According to r2SCAN+rVV10, the ScB2(10−11)/Ag(001) interface has a work of separation W_sep of 2.22 J m-2, a work of adhesion (capped at twice the metal surface energy) of 2.22 J m-2, an equilibrium wetting angle θeq of 44 ° and an interfacial spacing d of 2.07 Å. According to r2SCAN+rVV10 with HSE06 band edges, monoclinic Li3TaO4(001) with an orthorhombic YCuS2(100) overlayer has a valence band discontinuity ΔEv (positive if higher in YCuS2) of 3.28 eV and a conduction band discontinuity ΔEc (positive if higher in YCuS2) of -0.22 eV. According to r2SCAN with hybrid band edges, amorphous Nb0.8Hf0.2O2.06N0.23 on a GaN substrate (remark: a learned potential made the glass; this method failed a lab check: barrier for electrons) has a conduction band discontinuity ΔEc (positive if higher in Nb0.8Hf0.2O2.06N0.23) of 0.46 eV. At the HSE06 + spin-orbit coupling level, the GaAs/Al0.8125Ga0.1875P0.625Sb0.375 heterojunction (substrate: GaAs(001)) shows a conduction band discontinuity ΔEc (positive if higher in Al0.8125Ga0.1875P0.625Sb0.375) of 0.083 eV, a valence band discontinuity ΔEv (positive if higher in GaAs) of -0.009 eV, a computed band gap Eg of GaAs of 1.304 eV and a computed band gap Eg of Al0.8125Ga0.1875P0.625Sb0.375 of 1.378 eV.